## Xe (space group Im$\bar{3}$m)
TASK results
electron band mass: 0.47 m₀

## CdSn$_2$O$_2$I$_2$ (space group C2/m)
vdW-DF-cx results
electron band mass: 0.34 m₀

## CuCsC$_2$ (space group P4/mmm), on the lattice of RbCuC2
r²SCAN results
electron band mass: 0.41 m₀

## ordered Ga$_{0.875}$Al$_{0.125}$Te$_{0.125}$Se$_{0.875}$ (space group P3m1)
PBEsol+D3(BJ) results
electron band mass: 0.13 m₀

## SnC$_2$N$_2$Se$_2$ (space group P$\bar{1}$), at 3 GPa
r²SCAN+rVV10 results
remark: doubtful
electron band mass: 1.38 m₀

## Ge$_6$H$_{14}$O$_5$ (space group C2), at 3 GPa
HSE06+D3 results
electron band mass: 0.82 m₀

## C$_6$H$_4$Br$_2$S (space group P2$_1$/c), at 0.5 GPa
rVV10 results
remark: doubtful
electron band mass: 7.02 m₀

## PbMg$_2$Se$_2$Te (space group Cmc2$_1$), on the lattice of Mg2CdSe2Te
LMBJ results
electron band mass: 0.61 m₀

## C$_2$H$_4$O$_2$SSe (space group Pc), -2% uniaxial strain along [010]
rVV10 results
electron band mass: 1.02 m₀

## Al$_2$GaP$_3$ (space group Cc), +2% uniaxial strain along [100]
HSE results
electron band mass: 0.33 m₀

## GaBN2 (space group P-4m2), -1% uniaxial strain along [110]
SCAN results
remark: doubtful: the result may have an error that comes from the set-up or the analysis
electron band mass: 0.46 m₀

## AlKSiO$_4$ (space group I$\bar{4}$), -1.5% biaxial strain in the (001) plane
optB88-vdW results
electron band mass: 0.50 m₀

## Ca4SbBr5 (space group C2/m), +1.5% uniaxial strain along [010]
HSE results
electron band mass: 0.48 m₀

## wolframite-type TaInO$_4$, -2% biaxial strain in the (010) plane
r²SCAN results
electron band mass: 1.05 m₀

## SnTeS$_4$ (space group P2/m)
r²SCAN+D3(BJ) results
electron band mass: 0.42 m₀

## ordered Cs$_2$AgP$_{0.5}$As$_{0.5}$ (space group Amm2), +1.6% biaxial strain in the (100) plane
r²SCAN results
remark: doubtful
electron band mass: 0.40 m₀

## ordered Ba$_{0.5}$Ca$_{0.5}$Mg$_2$As$_2$ (space group Cmme)
GGA-PBEsol results
remark: doubtful: the gap is so narrow that the bands may be inverted
electron band mass: 0.25 m₀

## SnS$_2$, ultrathin sheet, -1.2% biaxial strain in its plane
DFT-LDA results
electron band mass: 0.35 m₀

## CBrN (space group Pmmn)
HLE17 results
electron band mass: 1.08 m₀

## Rb$_2$SiH$_6$ (space group Fm$\bar{3}$m), -3% biaxial strain in the (111) plane
r²SCAN results
electron band mass: 0.44 m₀

## ordered Sc$_{0.5}$Ga$_{0.5}$N (space group P3m1)
GGA-PBEsol results
electron band mass: 0.21 m₀

## ordered Ga$_{0.625}$Al$_{0.375}$Se$_{0.875}$S$_{0.125}$ (space group P3m1), at 1 GPa
HSE06+D3 results
electron band mass: 0.55 m₀

## As$_5$P, ultrathin sheet, +0.75% biaxial strain in its plane
DFT-LDA results
remark: doubtful: the gap is so narrow that the bands may be inverted
electron band mass: 0.28 m₀

## Al$_2$SSe$_2$ (space group Cc), +1% uniaxial strain along [001], other dimensions held
HSE results
electron band mass: 0.26 m₀